Compound	System	Functional	Remark	Harmonic O-H stretching frequency [cm⁻¹]	d_O-H [Å]	net atomic charge of H from Bader analysis [e]
interstitial H in amorphous InGaZnO4	charge +1, as a hydroxyl whose O is bonded to Zn at 1.99 Å, Ga at 2.01 Å, Zn at 2.25 Å, with the next O 1.7 Å from H	DFT-r2SCAN	a learned potential made the glass; this method's wavenumbers just missed their lab check	3210	0.989	0.62